An ordered monolayer of the carboxylic acid C7HF5O2 (R-COOH → RCOO* + ½ H2, R = pentafluorophenyl) on bare Cu(100) substrate (3.94 molecules/nm², 2 per cell) was studied in rev-vdW-DF2 (remark: this kind of calculation missed its lab check), where its monolayer thickness (from the uncoated surface's top atom to the molecules', not counting H) equals 8.0 Å.
An ordered monolayer of the sulfonic acid C4H10O3S (R-SO3H → RSO3* + H*, R = butyl, H* on a surface anion) on bare α-Al2O3(1-102) (4.11 molecules per nm², 1 per cell) was studied in rev-vdW-DF2 (remark: this kind of calculation missed its lab check), where its monolayer thickness (from the uncoated surface's top atom to the molecules', not counting H) equals 6.3 Å.
Within rev-vdW-DF2, an ordered monolayer of the amine C8H19N (R-NH2 → RNH2*, R = octyl) on bare RuAl(110) surface (3.99 molecules/nm², 1 per cell) (remark: this kind of calculation missed its lab check; r2SCAN+rVV10's magnetism here may be an artefact) is found to have a monolayer thickness (from the uncoated surface's top atom to the molecules', not counting H) of 8.9 Å.
Within rev-vdW-DF2, an ordered monolayer of the sulfonic acid C8H18O3S (R-SO3H → RSO3* + H*, R = octyl, H* on a surface anion) on adsorbate-free rutile-type TiO2(110) (2.61 molecules/nm², 1 per cell) (remark: this kind of calculation missed its lab check; sensitive to the slab's thickness) is found to have a monolayer thickness (from the uncoated surface's top atom to the molecules', not counting H) of 6.9 Å.